DFT results

Formula	Space group	Case	Method	Remark	Result
clean (111) facet of Pt	-	reaction EtOH → C2H5O* + H* (by C-H scission; EtOH = ethanol), 1.07 nm² supercell	rev-vdW-DF2//r²SCAN+rVV10	not checked against measurements; its electronic state is in doubt	energy change from isolated reactants to adsorbed products, surface annealed -0.94 eV
amorphous InGaZnO4 (cooled at 3 K/ps)	-	Ga atom (bonded to 4 O; 3.67 Å from the defect) at interstitial H (charge +1; as a hydroxyl; nearest metals In at 2.5 Å, In at 2.7 Å, In at 2.7 Å, Zn at 2.7 Å and Ga at 2.7 Å)	DFT-r2SCAN	such values missed their lab check; a learned potential made the glass	quadrupole interaction constant C_Q of the ⁷¹Ga nucleus 26.9 MHz; asymmetry parameter η of the electric field gradient tensor 0.38
tin segregated at the Cu(111)∥Al-terminated wz-AlN(0001) coincidence interface	-	on the most open Cu position, 1 solute per 0.72 nm², 13:9 surface-cell ratio, 13.9° in-plane rotation, AlN under -2.2% and -2.2% strain	DFT-r2SCAN	not checked against measurements; an idealized interface, with no sites tried inside the AlN	E_seg vs. substitutional solute in bulk Cu (E_seg < 0: segregation favored) -0.32 eV
2H-WSe2	P63/mmc	interstitial H, 2H polytype, at the measured lattice, charge +1, atom: W with 1 H at 1.91 Å and 6 Se at 2.52 to 2.55 Å, 1.9 Å from the defect	HSE06 ΔSCF on r²SCAN geometries	such values missed their lab check, which had only other elements	ΔBE(W 4f) vs. defect-free bulk 0.73 eV
bond-breaking step that turns adsorbed CHNH into adsorbed HCN plus hydrogen adatom on Ni/Si-terminated NiSi(111)	-	-	harmonic transition-state theory on optB88-vdW//rev-vdW-DF2	the same calculation in rev-vdW-DF2 missed its lab check on barriers	decadic logarithm of the forward rate coefficient in s⁻¹ at 200 °C 0.6; decadic logarithm of the forward rate coefficient in s⁻¹ at 300 °C 3.0; decadic logarithm of the forward rate coefficient in s⁻¹ at 400 °C 4.6; log10 of the reverse rate coefficient in s⁻¹ per surface site at 300 °C, for unit coverages of the reacting species -0.5
*W(CH) → *W + *CH on W(110)	-	-	rev-vdW-DF2	this method puts whole depositions too far uphill	reaction energy for separately adsorbed reactants and products -0.35 eV
Ga dangling bond (backed by three N) with added F near the interface of SiO2 on the polar faces of GaN	-	distance from interface 1 0.7 Å, within GaN, (0001) Ga-face in contact with SiO₂	DFT-r2SCAN	one site in one model; shallow levels aren't counted; a lower structure may be missing	equilibrium defect charge state across the full band gap of GaN 0.00 e
amorphous HfO₂ surface with an OH density of 6.7 nm⁻²	-	reaction [C6H5S]* + HfCl4 → Cl* + [C6H5S]HfCl3 at a full inhibitor layer of benzenethiol (bound by PhSH + OH* → C6H5S* + H2O; 4.2 per nm²), less one molecule per cell,, 1.19 nm² supercell	r²SCAN+rVV10	not checked against measurements; from a constrained structure, not a true saddle; one patch of a glass that a learned potential made; the products lie above the transition state	apparent barrier (transition state vs. separated reactants) -0.70 eV